DFT results

We ran r2SCAN+rVV10 on the ligand transfer F* + GaCl3 → Cl* + GaFCl2, which hands Cl to a top Al atom (originally bonded to 5 F) on α-AlF3(01-12) at its fivefold site (1.92 nm² cell) (remark: the ligand ends on another atom) and found that its Cl-Al distance in the product between the atoms that were meant to bond is 3.81 Å.